| compound | case | theory | remark | defect level (+1/0) above EV of 4H-SiC [eV] |
|---|---|---|---|---|
| C substituting for Si close to the interface of SiO2 with the polar 4H-SiC surfaces | 3.8 Å into the 4H-SiC from interface 2, the C face, (000-1), of 4H-SiC against SiO2 | HISS | one site in one model; one charge is only metastable; its depth differs with its charge; the same calculation in HSE06 missed its lab check | -0.01 |